First-principles data

Compound	Symmetry	Case	expt.	Method	Result
GaInO3	R3c	-	GaInO3 (β-Ga2O3 type, C2/m): band gap = 3.3 eV (approximate)	HSE06@PBE	calculated smallest direct gap 3.345 eV
Ba<sub>2</sub>O<sub>6</sub>SnTi	Fm-3m	under uniaxial strain of -3% in the [110] direction, other dimensions fixed	-	PET-MAD-S 1.6 (machine-learned potential)	energy relative to the unstrained cell 12.57 meV/atom; uniaxial stress, positive in tension -10.31 GPa
Mg<sub>2</sub>Pb<sub>3</sub>S<sub>4</sub>Se	Imm2	+3% biaxial (001) strain at constant perpendicular cell length	-	rev-vdW-DF2	calculated band gap 1.06 eV
CaSnO3	R-3	-0.5% uniaxial strain along [0001]	-	HSE06@PBE	calculated smallest direct gap 4.999 eV
ordered Ba<sub>0.5</sub>Sr<sub>0.5</sub>Si<sub>2</sub>	P2/m	+0.75% biaxial strain parallel to (010)	-	PBEsol	longest distance from Ba to its first shell of neighbours 3.262 Å; strain normal to the (010) plane -0.407 %
B<sub>3</sub>N<sub>4</sub>Sc	Pmm2	-	-	LDA	energy of formation -0.79 eV per atom
Al<sub>2</sub>As<sub>3</sub>Sc	P-6m2	-	-	PBEsol	density 4.784 g/cm³; mean distance to the nearest neighbour 2.626 Å; lattice constant a 3.742 Å; lattice constant c 9.265 Å; mean distance from the As site to its 6 nearest neighbours 2.658 Å
B<sub>6</sub>Ba<sub>3</sub>Ge<sub>2</sub>O<sub>16</sub>	P-1	-2% biaxial strain parallel to (001)	-	PBEsol	lattice constant a 4.995 Å; lattice constant b 7.492 Å; lattice constant c 8.704 Å; density 4.692 g/cm³; mean distance to the nearest neighbour 1.593 Å; shortest distance from O to its first shell of neighbours 1.337 Å
Pd<sub>3</sub>Rb<sub>2</sub>S<sub>4</sub>	Fddd	-	-	PBEsol	density 4.727 g/cm³; mean distance to the nearest neighbour 2.594 Å; lattice constant a 6.111 Å; lattice constant b 10.72 Å; lattice constant c 26.53 Å; mean distance from the S site to its 3 nearest neighbours 2.337 Å
BaPbMn2O6	P-6m2	-	-	PET-OMat-S (machine-learned potential)	lowest optical phonon at the zone centre (negative if imaginary) -63.85 cm⁻¹
ordered CdSe<sub>0.375</sub>Te<sub>0.625</sub>	Pm	Pm ordered phase, 46% dissimilar pairs	-	HSE06	calculated smallest direct gap 1.146 eV
MoSe<sub>8</sub>Sn<sub>3</sub>	P-3m1	-	-	LDA	density of states within about 0.4 eV of the Fermi level 0.392 states/eV per atom
MgNaP	P6<sub>3</sub>mc	+1.5% biaxial strain parallel to (0001)	-	PBE+D3(BJ)	calculated smallest direct gap 0.984 eV
ordered W<sub>0.5</sub>Mo<sub>0.5</sub>N	Pmm2	-	-	PBE	density of states within about 0.2 eV of the Fermi level 0.531 states/eV per atom; mean Fermi velocity 5.363 10⁵ m/s
ordered Ge<sub>0.5</sub>Si<sub>0.5</sub>O<sub>2</sub>	C2	+1.2% [100] uniaxial strain	-	PBE	longest distance from O to its first shell of neighbours 1.770 Å; mean transverse strain -0.202 %
GaIn<sub>3</sub>Se<sub>3</sub>Te	P3m1	+1% [11-20] uniaxial strain	-	PBE+D3(BJ)	volume 29.4 Å³ per atom